crystal & system & functional & remark & ionization energy from the bulk VBM averaged over both surfaces [eV] \\
\hline
substrate-free ZrO$_{2}$ film 8 cation layers thick, cut parallel to the (110) plane of the monoclinic P21/c crystal & 39 Å² surface cell, 1 O swapped for NH on each of the top and bottom faces & HSE06 on r2SCAN+rVV10 geometries & this method missed its lab check; sensitive to the arrangement of H; the k-mesh can miss a band edge & 6.47 \\
t-Hf$_{0.5}$Zr$_{0.5}$O$_{2}$ (110) slab in vacuum (P42/nmc, 4 cation layers) & indexing cell: 3.6 × 3.6 × 5.2 Å, cation order: alternating Hf/Zr planes, H$_{2}$O coverage: 2 per 26 Å² cell on each face & HSE06 on r2SCAN+rVV10 geometries & this method missed its lab check; sensitive to the arrangement of H; the k-mesh can miss a band edge & 6.61 \\